Simulation summary

With PBE+D3(BJ), we obtain for trigonal ReMoSe2S2 in P3m1 a mass density of 7.696 g/cm^3, an average nearest-neighbour interatomic distance of 2.437 Å, a unit-cell edge length a of 3.184 Å, a length of lattice vector c of 12.39 Å and an average nearest-neighbor distance at the 6-coordinate Re site of 2.469 Å.
Calculations on orthorhombic Y2GaPb2As in Amm2 with GGA-PBE yield a mass density of 7.900 g/cm^3, an average nearest-neighbour interatomic distance of 2.996 Å, a unit-cell edge length a of 6.302 Å, a lattice parameter b of 4.521 Å, a length of lattice vector c of 10.87 Å and an average nearest-neighbor distance at the 10-coordinate Pb site of 3.254 Å.
Calculations on rhombohedral ScGa2AlO6 in R3 with GGA-PBE yield a mass density of 5.054 g/cm^3, an average nearest-neighbour interatomic distance of 1.938 Å, a unit-cell edge length a of 5.081 Å, a length of lattice vector c of 13.55 Å and an average nearest-neighbor distance at the 6-coordinate Sc site of 2.118 Å.
Calculations on monoclinic Al8Te3Se3S2 in Pm with r2SCAN+D3(BJ) yield a mass density of 3.535 g/cm^3, an average nearest-neighbour interatomic distance of 2.460 Å, a unit-cell edge length a of 6.608 Å, a lattice parameter b of 3.826 Å, an interaxial angle β in the conventional cell of 90.78 ° and an average nearest-neighbor distance at the 4-coordinate Al site of 2.514 Å.